Computed values

KHTeOF4 (P2_1, #4), (0 0 1) surface plane, F termination above TeF, from the bulk band edges by r2SCAN -> electron affinity (EA) 1.86 eV